Simulation summary

When rhombohedral FeNi (10-10) [R-3m] (slab thickness = 5.0 Å) is calculated with GGA-PBEsol, the work function Φ is 4.7 eV.
When beta-AsLiSe<sub>2</sub> (010) (slab thickness = 5.4 Å) is calculated with PET-OMAD-S (machine-learned potential), the surface energy σ is 0.1 J m-2.
When trigonal Ca<sub>2</sub>H<sub>9</sub>MgNi<sub>3</sub> [P-3m1] is calculated with GGA-PBEsol, the N(E) within ~0.4 eV of E<sub>F</sub> is 0.146 states/eV per atom and the alloy formation enthalpy from the R-3m parent compounds CaNiH<sub>3</sub> and MgNiH<sub>3</sub> is 0.232 meV/atom.
We ran PW91 on V<sub>H</sub>[0] (11-fold site) in orthorhombic CaH<sub>2</sub> (24-atom simulation cell, Ca-rich chemical potentials) (remark: doubtful: it includes the strain energy of another functional's geometry) and found that its formation energy is 0.3 eV.
When Mn<sub>Cr</sub> (7-fold site) in monoclinic Cr<sub>5</sub>Te<sub>8</sub> [C2/m] (1/10 substitution) is calculated with LDA, the spin polarisation in the vicinity of the Fermi level is 8.33 %, the net spin magnetization integrated over the cell is 16.95 μ_B and the largest on-site spin moment is 2.786 μ_B.
Experiment gives CMo (phase not stated) a work function of 3.8 eV. We ran GGA-PBE on γ-CMo (11-20) [P-6m2] (slab thickness = 8.7 Å) and found that its work function Φ is 4.2 eV.
We ran HSE on V<sub>Ca</sub>[0] in hexagonal Br<sub>3</sub>CaCs [P6<sub>3</sub>/mmc] (simulation box of 30 atoms) and found that its net spin magnetization integrated over the cell is 2 μ_B.
We ran WC on trigonal N<sub>2</sub>O<sub>12</sub>Si<sub>6</sub>Sr<sub>3</sub> [P-3] and found that its directional harmonic mean hole mass ⟨1/m<sub>h</sub>*⟩⁻¹ is 2.056 m₀.